Calculated properties

## tetragonal Au2Ti (I4/mmm), (100)-plane biaxial strain: -1.2%
DFT-HSE06 results
calculated bandgap: 0.00 eV

## tetragonal Ge2Ni2Sr (I4/mmm)
DFT-HSE06 results
calculated bandgap: 0.00 eV
experiment: band gap = 0 eV (ThCr2Si2 type, a metal, no gap)